Q: What does SCAN give for Mn3WSb4 (P2/m, No. 10)?
A: The DOS within ~0.2 eV of EF is 0.455 states/eV per atom, the DOS spin polarization near EF is -9.61 % and the largest atomic spin magnetic moment is 3.488 μB.

Task: estimate the GGA-PBE result for LaGaBi2O6 (R3, No. 146).
Answer: atomic volume 15.3 A^3/atom

Task: estimate the GGA-PBEsol result for SrLaCoO4 (Cmcm).
Answer: total magnetic moment per atom 0.17 μB per atom

Task: estimate the GGA-PBE result for La2TiBiO6 (P4/mmm, No. 123).
Answer: formation energy per atom -2.31 eV/atom

Q: What does GGA-PBE give for ordered W0.5Mo0.5O3 (P4mm, No. 99) (uniaxial strain ε = +1.6% along [100]) (remark: without LO-TO splitting)?
A: The highest-frequency Γ mode without LO–TO splitting is 972 cm⁻¹.

Task: estimate the r²SCAN result for Mo5Ag2 (Fmmm, No. 69).
Answer: DOS within ~0.2 eV of EF 0.662 states/eV per atom

Task: estimate the PET-OMAD-S (machine-learned potential) result for InAuS3 (Cc, No. 9) ((001)-plane biaxial strain: +1.5%).
Answer: strain-induced change in total energy 1.406 meV per atom and mean in-plane normal stress in the tension-positive convention 0.630 GPa

Task: estimate the r²SCAN result for zinc-blende CdTe (F-43m) (-3% biaxial strain in the (001) plane, other dimensions held).
Answer: strain-induced change in total energy 19.60 meV per atom and mean in-plane normal stress in the tension-positive convention -3.022 GPa

When MnHfF6 (Fm-3m) is measured, the density is 4.25 g/cm³ (X-ray density, X-ray powder diffraction).
Task: estimate the GGA-PBE result for MnHfF6 (Fm-3m, No. 225).
Answer: mass density 4.063 g/cc, average distance from each atom to its closest neighbor 2.027 Å, unit-cell parameter a 8.281 Å and average Mn-site bond length (6 nearest neighbors) 2.129 Å

Q: What does GGA-PBEsol give for Zr2AlN (P63/mmc) (+2.4% biaxial strain in the (0001) plane)?
A: The DOS within ~0.2 eV of EF is 0.395 states/eV per atom, the strain-induced change in total energy is 16.12 meV per atom and the mean in-plane normal stress in the tension-positive convention is 6.593 GPa.

Task: estimate the GGA-PBEsol result for K2OsBr6 (Fm-3m) (+2% uniaxial strain along [001]).
Answer: DOS within ~0.2 eV of EF 0.529 states/eV per atom, DOS spin polarization near EF -95.33 %, largest atomic spin magnetic moment 1.395 μB, strain-induced change in total energy 0.480 meV per atom and uniaxial stress (tension positive) 0.275 GPa

Task: estimate the PBE+U result for Sr4FeV2O10 (I4/mmm, No. 139).
Answer: formation energy per atom -2.79 eV/atom